Task: estimate the HSE06 result for F on O's site next to Ti on Zr's site in monoclinic ZrO2 (P21/c) (charge 0, spin 1/2, on the O site with 3 Zr at a mean 2.09 Å, about C1 symmetry, nucleus: O with 3 Zr at 2.15 to 2.27 Å and 1 Ti at 2.16 Å, 2.16 Å from the atom with the most spin).
Answer: ¹⁷O HFC principal value Aii (lowest in magnitude) -0.88 MHz, principal component of A(¹⁷O) with the second-largest magnitude 3.66 MHz, principal component of A(¹⁷O) with the largest absolute value 3.97 MHz and core spin-polarisation contribution to A_iso(¹⁷O) -0.07 MHz

Task: estimate the HSE06 result for a pair made of a substitutional Sr impurity at the Hf site and a substitutional W impurity at the Hf site in HZO (HfZrO₄) (Pc) (polar orthorhombic phase, Hf and Zr in alternate (001) planes, charge +1, spin 1/2, about C1 symmetry, nucleus: O with 2 Hf at 2.02 to 2.15 Å and 1 Zr at 2.16 Å, 4.56 Å from the atom with the most spin) (remark: this charge is never the stable one).
Answer: ¹⁷O HFC principal value Aii (lowest in magnitude) -0.03 MHz, principal component of A(¹⁷O) with the second-largest magnitude 0.07 MHz, principal component of A(¹⁷O) with the largest absolute value -9.09 MHz and core spin-polarisation contribution to A_iso(¹⁷O) 2.47 MHz

Task: estimate the HSE06 result for a pair made of a substitutional Al impurity at the Ti site and a substitutional F impurity at the O site in tetragonal strontium titanate (charge +1, spin 1/2, on the O site with 4 Sr and 2 Ti at a mean 2.49 Å, about C1 symmetry, nucleus: O with 2 Ti at 1.94 to 1.99 Å and 3 Sr at 2.62 to 2.83 Å, 2.83 Å from the atom with the most spin) (remark: some of the distortion may be the host's own).
Answer: ¹⁷O HFC principal value Aii (lowest in magnitude) -0.50 MHz, principal component of A(¹⁷O) with the second-largest magnitude -0.53 MHz, principal component of A(¹⁷O) with the largest absolute value -17.0 MHz and core spin-polarisation contribution to A_iso(¹⁷O) 4.71 MHz

Task: estimate the HSE06 result for a substitutional Hg impurity at the Al site in α-alumina (charge +1, spin 1, about C3 symmetry, nucleus: O with 4 Al at 1.86 to 1.98 Å, 4.74 Å from the atom with the most spin, mean of 3 alike).
Answer: ¹⁷O HFC principal value Aii (lowest in magnitude) -0.09 MHz, principal component of A(¹⁷O) with the second-largest magnitude -0.11 MHz, principal component of A(¹⁷O) with the largest absolute value -6.51 MHz and core spin-polarisation contribution to A_iso(¹⁷O) 1.70 MHz

Task: estimate the HSE06 result for a pair made of a substitutional Ga impurity at the Si site and Li at an interstitial site in alpha-quartz silica (P3₂21) (charge -1, spin 1/2, about C1 symmetry, nucleus: O with 2 Si at 1.60 to 1.61 Å, 3.35 Å from the atom with the most spin) (remark: this charge is never the stable one).
Answer: ¹⁷O HFC principal value Aii (lowest in magnitude) -30.1 MHz, principal component of A(¹⁷O) with the second-largest magnitude -30.2 MHz, principal component of A(¹⁷O) with the largest absolute value -36.0 MHz and core spin-polarisation contribution to A_iso(¹⁷O) 0.80 MHz

Q: What does HSE06 give for a pair made of a substitutional La impurity at the Hf site and a substitutional Zr impurity at the Hf site in monoclinic hafnium oxide (P2₁/c) (charge +1, spin 1, about C1 symmetry, nucleus: O with 1 Zr at 2.09 Å, 2 Hf at 2.11 to 2.25 Å and 1 O at 2.29 Å, 2.29 Å from the atom with the most spin)?
A: The ¹⁷O HFC principal value Aii (lowest in magnitude) is 7.70 MHz, the principal component of A(¹⁷O) with the second-largest magnitude is 8.29 MHz, the principal component of A(¹⁷O) with the largest absolute value is -97.1 MHz and the core spin-polarisation contribution to A_iso(¹⁷O) is 30.1 MHz.

Task: estimate the HSE06 result for a pair made of a substitutional Ti impurity at the Hf site and H at an interstitial site in hafnium silicate (HfSiO₄) (I4₁/amd) (charge 0, spin 1/2, about C1 symmetry, nucleus: O with 1 Si at 1.62 Å, 1 Ti at 2.14 Å and 1 Hf at 2.23 Å, 2.14 Å from the atom with the most spin).
Answer: ¹⁷O HFC principal value Aii (lowest in magnitude) 0.48 MHz, principal component of A(¹⁷O) with the second-largest magnitude 5.32 MHz, principal component of A(¹⁷O) with the largest absolute value 6.12 MHz and core spin-polarisation contribution to A_iso(¹⁷O) 0.66 MHz

Task: estimate the HSE06 result for a pair made of a substitutional Zr impurity at the Y site and a substitutional Zr impurity at the Y site in cubic yttrium oxide (Ia3̄) (charge -1, spin 1/2, on the Y site with 6 O at a mean 2.28 Å and the Y site with 6 O at a mean 2.28 Å, about C1 symmetry, nucleus: O with 4 Y at 2.23 to 2.31 Å, 4.07 Å from the atom with the most spin).
Answer: ¹⁷O HFC principal value Aii (lowest in magnitude) -6.28 MHz, principal component of A(¹⁷O) with the second-largest magnitude -6.32 MHz, principal component of A(¹⁷O) with the largest absolute value -12.4 MHz and core spin-polarisation contribution to A_iso(¹⁷O) 1.34 MHz

Q: What does HSE06 give for a pair made of a substitutional Ga impurity at the In site and a substitutional Mo impurity at the In site in bixbyite indium oxide (Ia3̄) (charge +1, spin 1, on the In site with 6 O at a mean 2.18 Å and the In site with 6 O at a mean 2.19 Å, about C1 symmetry, nucleus: O with 1 Mo at 2.00 Å, 1 Ga at 2.24 Å and 2 In at 2.24 to 2.27 Å, 2.0 Å from the atom with the most spin)?
A: The ¹⁷O HFC principal value Aii (lowest in magnitude) is 2.39 MHz, the principal component of A(¹⁷O) with the second-largest magnitude is -4.99 MHz, the principal component of A(¹⁷O) with the largest absolute value is 6.47 MHz and the core spin-polarisation contribution to A_iso(¹⁷O) is 0.38 MHz.

Q: What does HSE06 give for S on O's site in MgO (Fm-3m) (charge +3, spin 1/2, about C1 symmetry, nucleus: O with 1 S at 1.69 Å and 4 Mg at 2.08 to 2.30 Å, 1.69 Å from the atom with the most spin) (remark: this charge is never the stable one)?
A: The ¹⁷O HFC principal value Aii (lowest in magnitude) is 4.10 MHz, the principal component of A(¹⁷O) with the second-largest magnitude is 8.84 MHz, the principal component of A(¹⁷O) with the largest absolute value is -9.77 MHz and the core spin-polarisation contribution to A_iso(¹⁷O) is 1.75 MHz.